Computed values

Compound, System, Theory, Remark, Result
amorphous In-Zn-O with In:Zn = 5:1, "In atom (bonded to 5 O; 3.04 Å from the defect) at interstitial H (charge +1; as a hydroxyl; nearest metals In at 2.6 Å, In at 2.7 Å, In at 2.8 Å, In at 2.9 Å and In at 3.0 Å)", HSE06 on r²SCAN geometries, "such values missed their lab check, which had only other elements; a learned potential made the glass", C_Q (e²qQ/h) of ¹¹⁵In 180 MHz
amorphous In-Zn-O with In:Zn = 2:1, "In atom (bonded to 5 O; to 6 O without the defect; 3.60 Å from the defect) at interstitial H (charge -1; as a hydroxyl; nearest metals In at 2.4 Å, In at 2.7 Å, In at 2.7 Å, In at 2.8 Å and Zn at 2.8 Å)", HSE06 on r²SCAN geometries, "such values missed their lab check, which had only other elements; a learned potential made the glass; the structure isn't a minimum in HSE06; it may ionize in a larger cell; metals trap two of the electrons, and in HSE06 such forms are almost never as stable as charge +1", C_Q (e²qQ/h) of ¹¹⁵In -310 MHz
amorphous indium gallium zinc oxide with an atomic ratio of In:Ga:Zn = 3:1:1, "In atom (bonded to 5 O and 1 H; to 6 O without the defect; 2.01 Å from the defect) at an O vacancy with one H 3.6 Å away (charge -1; as H on metal; the missing O was bonded to 2 In and 1 Zn; the metals nearest to the vacant site are In at 1.6 Å, In at 2.1 Å, In at 2.2 Å, Zn at 2.6 Å and Zn at 3.1 Å)", HSE06 on r²SCAN geometries, "such values missed their lab check, which had only other elements; a learned potential made the glass; it may ionize in a larger cell; metals trap two of the electrons, and in HSE06 such forms are almost never as stable as charge +1", C_Q (e²qQ/h) of ¹¹⁵In -181 MHz
In₂O₃ (amorphous), "In atom (bonded to 5 O; to 6 O without the defect; 2.45 Å from the defect) at an O vacancy holding two H (charge +2; as one H on metal and a hydroxyl; the missing O was bonded to 3 In; nearest metals In at 2.2 Å, In at 2.3 Å, In at 2.4 Å, In at 3.2 Å and In at 3.2 Å)", r²SCAN, "such values missed their lab check, which had only other elements; a learned potential made the glass", C_Q (e²qQ/h) of ¹¹⁵In 237 MHz; electric field gradient asymmetry parameter 0.46
amorphous indium gallium zinc oxide with an atomic ratio of In:Ga:Zn = 10:1:1, "In atom (bonded to 5 O at 2.09 to 2.18 Å), defect-free, melt-quenched sample 5", HSE06 on r²SCAN geometries, "such values missed their lab check, which had only other elements; a learned potential made the glass", C_Q (e²qQ/h) of ¹¹⁵In 169 MHz
amorphous In-Ga-O with In:Ga = 2:1, "In atom (bonded to 6 O at 2.05 to 2.32 Å), defect-free, melt-quenched sample 4", HSE06 on r²SCAN geometries, "such values missed their lab check, which had only other elements; a learned potential made the glass", C_Q (e²qQ/h) of ¹¹⁵In -205 MHz
amorphous In-Ga-O with In:Ga = 3:1, "In atom (bonded to 5 O; to 6 O without the defect; 2.58 Å from the defect) at an O vacancy (charge 0; the missing O was bonded to 4 In; nearest metals In at 1.8 Å, In at 2.0 Å, In at 2.4 Å, In at 2.6 Å and In at 3.3 Å)", HSE06 on r²SCAN geometries, "such values missed their lab check, which had only other elements; a learned potential made the glass; it may ionize in a larger cell; the sign means little, as η is near 1", C_Q (e²qQ/h) of ¹¹⁵In -165 MHz
amorphous In-Ga-O with In:Ga = 1:2, "In atom (with a share of the trapped electrons; neighbours O at 2.06, 2.28, 2.43 and 2.48 Å; nearest metal Ga at 2.70 Å; 1.53 Å from the defect) at an O vacancy (charge 0; the missing O was bonded to 1 In and 2 Ga; nearest metals Ga at 1.5 Å, In at 1.5 Å, Ga at 2.5 Å, Ga at 3.3 Å and In at 3.4 Å)", HSE06 on r²SCAN geometries, "such values missed their lab check, which had only other elements; a learned potential made the glass", C_Q (e²qQ/h) of ¹¹⁵In -408 MHz; electric field gradient asymmetry parameter 0.59